Calculations on the adsorbed product of the step N-H* + HfCl4 → N-HfCl3* + HCl on Si(100)(2×1) with 0.5 ML NH2 and 0.5 ML H paired on each dimer, with NH2 confined to one side of the row (adsorbed at an areal density of 0.85/nm²) with r2SCAN on r2SCAN+rVV10 geometries (remark: the product may have lower forms) yield a ΔE_vac (adsorbate-covered minus adsorbate-free surface) of 0.84 eV. With r2SCAN on r2SCAN+rVV10 geometries, we obtain for intact adsorbed AlMe3 on dehydrated a-SiO2 (strained, exposed Si sites, 1.4 free OH nm⁻²) (adsorbed at an areal density of 0.69/nm²) (remark: one small patch, and a learned potential made the glass; the surface is metastable, as it has a lower form; partly dissociated, with a bond stretched by over 18%; at best metastable, as a reacted form is lower) a ΔE_vac (adsorbate-covered minus adsorbate-free surface) of -0.49 eV. Calculations on reacted TiCl4 (split into Cl3Ti (on Hf and O) and Cl (on Hf)) on clean monoclinic HfO2(001) surface (adsorbed at an areal density of 0.95/nm²) with r2SCAN on r2SCAN+rVV10 geometries (remark: the surface is metastable, as it has a lower form; other products may be lower) yield a ΔE_vac (adsorbate-covered minus adsorbate-free surface) of 0.37 eV. Calculations on the adsorbed product of the step O-H* + O-Hf(NEtMe)3* → (O)2Hf(NEtMe)2* + HNEtMe (earlier: Hf(NEtMe)4 binds at O-H and loses NEtMe as HNEtMe) on hydroxylated α-Al2O3(0001) termination with 15.3 μ-OH/nm² (adsorbed at an areal density of 0.73/nm²) with r2SCAN on r2SCAN+rVV10 geometries (remark: the product may have lower forms) yield a ΔE_vac (adsorbate-covered minus adsorbate-free surface) of 0.31 eV.